Compound & Space group & System & Method & Remark & Result & lab value \\
\hline
Co2PtSi6 & P-3m1 & (10-10) surface, 13.2 Å film & DFT-PBEsol & doubtful & electronic density of states near the Fermi level (within about 0.2 eV) 0.391 states/eV per atom & - \\
fcc calcium metal (110) surface & - & 5.8 Å slab & DFT-PBE & - & electronic density of states near the Fermi level (within about 0.2 eV) 1.619 states/eV per atom & - \\
diplatinum silicide (Pt$_2$Si) & I4/mmm & (100) facet, 7.9 Å slab & DFT-PBEsol & doubtful & electronic density of states near the Fermi level (within about 0.2 eV) 0.538 states/eV per atom & - \\
Re$_2$SiGe & P2$_1$ & - & DFT-r2SCAN & - & electronic density of states near the Fermi level (within about 0.2 eV) 0.655 states/eV per atom & - \\
TaSeTe & R3m & free-standing 2D crystal, thickness 1 layer & PBE+D3(BJ) & - & electronic density of states near the Fermi level (within about 0.2 eV) 0.950 states/eV per atom & - \\
rutile molybdenum(IV) oxide (001) surface & - & 4.0 Å slab & WC & - & electronic density of states near the Fermi level (within about 0.2 eV) 0.287 states/eV per atom & - \\
TaSiC$_2$ & - & (11-20)-oriented film, ≈10-Å-thick layer with the outermost Ta substituted by Hf, indices in the ordered crystal's lattice basis & revPBE & - & electronic density of states near the Fermi level (within about 0.2 eV) 0.300 states/eV per atom & - \\
MoNbS$_4$ & Cm & free-standing 2D crystal, thickness 1 layer & DFT-r2SCAN & - & electronic density of states near the Fermi level (within about 0.2 eV) 0.448 states/eV per atom & - \\
Ni$_2$PtSi$_6$ & P-3m1 & - & DFT-PBE & - & electronic density of states near the Fermi level (within about 0.2 eV) 0.309 states/eV per atom & - \\
FeRbS$_2$ & C2/c & - & DFT-r2SCAN & - & electronic density of states near the Fermi level (within about 0.2 eV) 0.387 states/eV per atom; electron spin polarization in an energy window around E$_F$ 94.95 %; maximum local spin moment 2.497 μB & ordered moment 1.83 μB (for Fe, moment slightly tilted from chain axis) \\
MoHfSi (001) surface & Pnma & 4.1 Å slab & DFT-PBE & - & electronic density of states near the Fermi level (within about 0.2 eV) 0.932 states/eV per atom & - \\
hcp Rh & P63/mmc & - & rev-vdW-DF2 & - & electronic density of states near the Fermi level (within about 0.2 eV) 1.657 states/eV per atom; mean magnitude of the group velocity on the Fermi surface 4.061 10⁵ m/s & - \\